Formula  System  Theory  Remark  Result
fluorinated α-Al2O3(0001), with 10.2 F per nm²  ligand transfer F* + Hhfac → hfac* + HF, which hands hfac to a top Al atom (originally bonded to 2 O and 2 F), 1.37 nm² cell  rev-vdW-DF2//r2SCAN+rVV10  not checked against measurements; the starting site has a lower form  E$_{ads}$ before reaction (negative = bound) -1.02 eV; E$_{rxn}$, isolated reactants to isolated products -0.46 eV; ΔE$_{rxn}$ (separated reactants → adsorbed products, before desorption) -0.54 eV; E$_{des}$ of the gaseous product 0.08 eV
Cl-covered Si(001)-2×1 with rebonded SB steps  reaction SiCl2(g) + Cl* → SiCl3* (insertion in a surface bond) at a surface Si atom that is rebonded to a step, 4.73 nm² simulation cell  RPBE//r2SCAN+rVV10  not checked against measurements  E$_{ads}$ before reaction (negative = bound) 0.38 eV; reaction energy ΔE, separated reactants → product -0.79 eV
hydroxylated cubic bixbyite In$_{2}$O$_{3}$(111) with 3.4 bridging OH groups per nm²  reaction O-H* + In(acac)3 → O-In(acac)2* + Hacac (first ligand exchange), 1.78 nm² simulation cell  RPBE//r2SCAN+rVV10  not checked against measurements  E$_{ads}$ before reaction (negative = bound) 1.29 eV; energy of reaction between isolated reactants and isolated products 0.93 eV; reaction energy at the most stable site found, from separated reactants to separated products 0.29 eV; ΔE$_{rxn}$ from the separated reactants to the adsorbed products, prior to desorption 1.38 eV; product desorption energy -0.45 eV
bare monoclinic HfO2(001)  etch step Cl2(g) → Cl (on 1 Hf and 1 O) + Cl (on 2 Hf) (Cl2 breaking its Cl-Cl bond), 1.06 nm² cell  RPBE//r2SCAN+rVV10  not checked against measurements; the surface is metastable, as it has a lower form  E$_{ads}$ before reaction (negative = bound) -0.11 eV; ΔE$_{rxn}$ (separated reactants → product) -0.59 eV
α-cristobalite SiO2(101) with 4.9 F per nm²  ligand transfer F* + BBr3 → Br* + BFBr2, which hands Br to a top Si atom (originally bonded to 3 O and 1 F), 1.63 nm² cell  ωB97M-V//r2SCAN+rVV10  not checked against measurements  E$_{ads}$ before reaction (negative = bound) -0.40 eV; E$_{rxn}$, isolated reactants to isolated products -0.14 eV; ΔE$_{rxn}$ (separated reactants → adsorbed products, before desorption) -0.51 eV; E$_{des}$ of the gaseous product 0.37 eV
otherwise Cl-passivated Ge(001)-2×1 surface  reaction GeH4(g) → GeH3* + H* (dissociative adsorption) at the two atoms of one dimer (bare Ge and bare Ge), 2.56 nm² simulation cell  rev-vdW-DF2//r2SCAN+rVV10  not checked against measurements  E$_{ads}$ before reaction (negative = bound) -0.59 eV; reaction energy relative to the separated reactants, product at the best site found -1.48 eV
otherwise hydrogen-terminated 4H-SiC(0001) surface with steps one bilayer high  reaction BH3(g) → BH2* + H* (dissociative adsorption; BH2 goes to the C atom and H to the Si atom) at an atom of a step's edge and a top atom bonded to it (bare C and bare Si), 2.62 nm² simulation cell  ωB97M-V//r2SCAN+rVV10  not checked against measurements; the adsorbed state is at another site  E$_{ads}$ before reaction (negative = bound) -1.00 eV
clean InP(110)  reaction Si2H6(g) → SiH3* + SiH3* (dissociative adsorption; SiH3 goes to the In atom and SiH3 to the P atom) at two top atoms that surface each other across a trough (bare In and bare P), 1.47 nm² cell  r2SCAN+rVV10  not checked against measurements  adsorption energy E$_{ads}$ of the reactant (negative = exothermic) -0.63 eV; product energy relative to the isolated reactants -0.64 eV